Simulation summary

RPBE//r2SCAN+rVV10 predicts that the reaction Si-H* + Ta(NtBu)(NEt2)3 → Si-Ta(NtBu)(NEt2)2* + HNEt2 (ligand exchange on a hydrogen-ended surface) on H-terminated Si(100)-(2×1) with one H per dimer atom (1.18 nm² surface cell) (remark: not checked against measurements) has an effective activation barrier E_eff (maximum height of any state above any preceding state, desorption included) of 1.95 eV.
BEEF-vdW on rescaled rev-vdW-DF2 geometries predicts that diffusion of subsurface O toward the Ru(10-11) surface (O_sub → O_ads between lowest-energy sites, starting depth ≤ 2.15 Å, weakest-bound of 10 adatoms per cell (15.1 nm⁻²), the rest coadsorbed) (remark: not checked against measurements; a lower route may have been missed; the highest saddle may be that of a move along the surface) has an overall activation energy (no ZPE) of 1.22 eV.
rev-vdW-DF2//r2SCAN+rVV10 predicts that the ligand transfer F* + Al(CH3)3 → CH3* + AlF(CH3)2, which hands CH3 to a top Al atom (originally bonded to 2 O and 2 F; already with 1 CH3 in place of as many F) on (0001) surface of fluorinated α-Al2O3, 10.2 F atoms/nm² (surface unit cell of 1.37 nm²) (remark: r2SCAN+rVV10 missed its lab check on barriers; a higher saddle may lie on the way; a lower path may exist; a more strongly bound state lies off this path; the ligand ends on another atom; the saddle may be that of another motion; the starting surface has a lower form) has a max_(i<j) (E_j − E_i) along the reaction path, including desorption of 0.87 eV.
ωB97M-V//r2SCAN+rVV10 predicts that the ligand transfer F* + GaCl3 → Cl* + GaFCl2, which hands Cl to a top In atom (originally bonded to 6 F) on (01-12) surface of InF3 (surface unit cell of 1.17 nm²) (remark: r2SCAN+rVV10 missed its lab check on barriers; a higher saddle may lie on the way; a more strongly bound state lies off this path) has a max_(i<j) (E_j − E_i) along the reaction path, including desorption of 1.75 eV.
BEEF-vdW on rescaled rev-vdW-DF2 geometries predicts that O diffusion into the Co/Si-terminated CoSi2(110) surface (weakest-bound atom of a 4.9 atoms/nm² O adlayer (4 per supercell), from its preferred adsorption site to its preferred subsurface site in the top 2.15 Å, others still adsorbed) (remark: not checked against measurements) has an overall activation energy (no ZPE) of 2.93 eV.
rev-vdW-DF2//r2SCAN+rVV10 gives the ligand transfer F* + SiBr4 → Br* + SiFBr3, which hands Br to a top Ga atom (originally bonded to 3 F and 2 O) on fluorinated β-Ga2O3(010), with 11.6 F per nm² (1.37 nm² cell) (remark: r2SCAN+rVV10 missed its lab check on barriers; a more strongly bound state lies off this path; the saddle covers only part of the step; the surface is metastable, as it has a lower form) a max_(i<j) (E_j − E_i) along the reaction path, including desorption of 0.66 eV.
HSE06-D3(BJ)//r2SCAN+rVV10 predicts that the reaction O-H* + Ti(OiPr)4 → O-Ti(OiPr)3* + iPrOH (first ligand exchange) on hydroxylated m-ZrO2(-111) surface bearing 2.3 terminal and 2.3 bridging OH plus 2.3 H2O per nm² (surface cell area 1.33 nm²) (remark: r2SCAN+rVV10 missed its lab check on barriers; the path ends above the lowest product, and the step's own rise may be far lower) has a ΔE‡_overall, largest rise from any state to a subsequent one, desorption step included of 1.55 eV.
RPBE//r2SCAN+rVV10 predicts that the reaction Cl(g) + H* → HCl(g) (abstraction by a radical) at a surface Si atom on H-covered 4H-SiC(0001) (0.98 nm² cell) (remark: r2SCAN+rVV10 missed its lab check on barriers; no saddle was found) has an effective activation barrier E_eff (maximum height of any state above any preceding state, desorption included) of 0.01 eV.